DFT results

Formula & Space group & System & measured & Theory & Remark & Result \\
\hline
Zr2NbCN2 & I4/mmm & - & - & PBEsol & without LO-TO splitting & ω$_{max}$(Γ) 636 1/cm \\
ordered BaSn$_{0.5}$Si$_{0.5}$S$_3$ & C2, No. 5 & - & - & PBEsol & - & m$_e$* 0.61 m₀ \\
LaCu$_2$SnSb & P4/nmm, No. 129 & - & - & PBEsol & without LO-TO splitting & ω$_{max}$(Γ) 225 1/cm \\
Ti$_4$Mo$_2$Si$_5$ & C2/c, No. 15 & Ge$_{\mathrm{Si}}$ defect (next to 4 Mo, 3 Si and 3 Ti), on 1 of 20 sublattice sites & - & r²SCAN+SOC & - & average DOS within approximately ±0.4 eV of the Fermi level 0.455 states/eV per atom \\
LaPtPdIn & P6$_3$mc, No. 186 & - & - & r²SCAN-L & - & average DOS within approximately ±0.2 eV of the Fermi level 0.534 states/eV per atom \\
Ir$_3$Te$_2$ & R32, No. 155 & - & - & r2SCAN & - & unit-cell parameter a 6.608 Å; unit cell dimension c 7.969 Å; D$_{calc}$ 13.75 g/cc; average distance from each atom to its closest neighbor 2.589 Å; mean interatomic distance between tellurium and its 6 nearest neighbouring atoms 2.645 Å \\
SiO$_2$ & Cmc2$_1$, No. 36 & H$_{\mathrm{O}}$ defect (site 2 of 5), on 1 of 16 sublattice sites & undoped SiO2 (phase not stated): band gap = 9.0 eV (300 K) & r²SCANh & - & calculated largest energy gap near the Fermi level 4.056 eV; calculated highest occupied to lowest unoccupied eigenvalue gap 2.409 eV; total spin moment per cell 1 Bohr magnetons; maximum spin magnetic moment on a single atom 0.100 Bohr magnetons \\
MgAg$_2$SiTe$_4$(100) surface & I-42m, No. 121 & film 15.7 angstroms in thickness & - & r2SCAN & - & E$_{vac}$ − E$_{VBM}$ 5.69 eV \\
CsCl-type RhZn(110) surface & - & film 18.9 angstroms in thickness & - & r²SCAN+SOC & doubtful: the k-mesh, or the interpolation on it, may be too coarse & average DOS within approximately ±0.2 eV of the Fermi level 0.672 states/eV per atom \\
paratellurite (TeO$_2$) & - & Mo$_{\mathrm{Te}}$ defect, 12.5% Mo substitution & - & HSE06 & doubtful: differences from other cells or methods may come from unequal k-meshes, smearings or other settings & maximum spin magnetic moment on a single atom 1.220 Bohr magnetons \\
Mn & Cmcm, No. 63 & H$_{\mathrm{i}}$[0] defect, supercell size: 24 atoms, reference: pure elements & - & PBEsol & - & formation energy -0.26 eV \\
TiPt$_6$Sn & P4/mmm, No. 123 & Pb$_{\mathrm{Sn}}$ defect, on 1 of 4 sublattice sites & - & LDA & - & average DOS within approximately ±0.4 eV of the Fermi level 0.464 states/eV per atom \\